DFT results

BaAuSn3 in I4mm, r2SCAN structure by PBEsol + Boltzmann transport with a constant mean free path (remark: the same calculation in r2SCAN missed its lab check; so anisotropic that a polycrystal's value can lie far from the mean) -> Hall carrier concentration nH at 295 K (from the magnitude of the mean RH) 0.641 ×10²² cm⁻³, Hall-effect mobility at 295 K per nm of carrier mean free path 4.09 cm²/Vs
Lu₅Si₃ in P6₃/mcm, r2SCAN structure by r2SCAN+SOC + Boltzmann transport with a constant mean free path (remark: the same calculation in r2SCAN missed its lab check) -> Hall carrier concentration nH at 295 K (from the magnitude of the mean RH) 0.492 ×10²² cm⁻³, Hall-effect mobility at 295 K per nm of carrier mean free path 3.40 cm²/Vs